We ran DD-r²SCAN on Si on B's site in h-BN (P63/mmc) (net spin 0 μB at charge +1 and 1 μB at charge 0) (remark: from an extrapolated curve; such values missed their lab check) and found that its relaxation energy (charge 0, from the geometry of charge +1) is 2.60 eV.

When an In atom (bonded to 6 O at 2.07 to 2.35 Å) in a-InGaZnO4 (cooling rate 3 K/ps) (defect-free quenched configuration #6) is calculated with DFT (r2SCAN) (remark: such values missed their lab check, which had only other elements; a learned potential made the glass), the quadrupole coupling C_Q of ¹¹⁵In is -241 MHz and the field-gradient asymmetry η is 0.27.

When solute Hf atoms in Ru-Al compound Ru2Al3 (I4/mmm) (chemical potentials bounded by the elemental phases or spontaneous vacancy formation, competing compounds not considered) is calculated with optB86b-vdW on r²SCAN geometries (remark: the same calculation in r2SCAN missed its lab check; this route is in doubt), the equilibrium activation energy of diffusion by Ru vacancies, from its most stable site (Ru-rich) is 8.01 eV, the equilibrium activation energy of diffusion by Al vacancies, from its most stable site (Ru-rich) is 3.20 eV, the equilibrium activation energy of diffusion by Ru vacancies, from its most stable site (Al-rich) is 3.55 eV and the equilibrium activation energy of diffusion by Al vacancies, from its most stable site (Al-rich) is 4.31 eV.

When HCO adsorbed on Si-terminated Mo3Si(110) precovered with 17.7 Si per nm² (1.35 nm² cell) is calculated with rev-vdW-DF2 (remark: the surface itself rearranges; the search may have missed a lower arrangement of the layer), the net Bader charge on the adsorbate is -1.82 e, the work function change on adsorption is -0.15 eV and the highest harmonic wavenumber of the adsorbate is 2943 cm-1.

We ran HSE06 ΔSCF on r²SCAN+rVV10 geometries on a Zr atom (bonded to 4 O, and to 3 O of the surface) of intact adsorbed Zr(OMe)4 on α-Al2O3 (0001) (hydroxylated, bridging OH: 15.3 nm⁻²) (at a coverage of 0.73/nm²) (remark: not checked against measurements; less sure for a transition metal in a compound) and found that its core-level Zr 3d5/2 binding-energy shift (relative to Zr bonded to 4 O in gaseous Zr(OMe)4) is -1.43 eV.

We ran ωB97X-D3(BJ) on gaseous NbF4(NEtMe)⁻ (doublet, anion of: (ethylmethylamido)tetrafluoroniobium) and found that its Hirshfeld charge on the Nb atom is 0.77 e, its least positive Hirshfeld charge on one F atom is -0.38 e, its most positive Hirshfeld charge on one F atom is -0.34 e, its Hirshfeld charge on the ethylmethylamido ligand is -0.33 e, its Hirshfeld spin population on the Nb atom is 0.82 and its lowest Hirshfeld spin population on one F atom is 0.01.

When one O atom captured by the N monovacancy in tantalum nitride (Ta4N5) (I4/m) (lowest-energy N site, O coordinated by 5 Ta and 1 N) is calculated with DFT (r2SCAN), the vibrational energy ħω of O in the fixed host (lowest of three modes) is 45 meV, the vibrational energy ħω of O in the fixed host (middle of three modes) is 50 meV and the vibrational energy ħω of O in the fixed host (highest of three modes) is 50 meV.

We ran LAK on r²SCAN geometries on an O atom (bonded to 2 In and 2 Zn; 3.50 Å from the defect) at interstitial H (charge -1; as a hydroxyl; nearest metals In at 2.2 Å, Zn at 2.3 Å, Zn at 2.3 Å, Zn at 2.5 Å and Zn at 2.8 Å) in amorphous In-Zn oxide (In:Zn = 1:1) (remark: such values missed their lab check; a learned potential made the glass; it may ionize in a larger cell; metals trap two of the electrons, and in HSE06 such forms are almost never as stable as charge +1) and found that its quadrupole coupling C_Q of ¹⁷O is -2.99 MHz.